crystal  symmetry  method  formation enthalpy [eV/atom]  measured
CrF2  Pbcn  r²SCAN+U  -2.69  CrF2 (P21/c): formation enthalpy -757 kJ/mol (298 K)
Bi2FeScO6  Pc  r²SCAN+U  -2.07  -
Be6BC2  Immm  r2SCAN meta-GGA  -0.13  -
GeSi7C8  P-4m2  r2SCAN meta-GGA  -0.21  -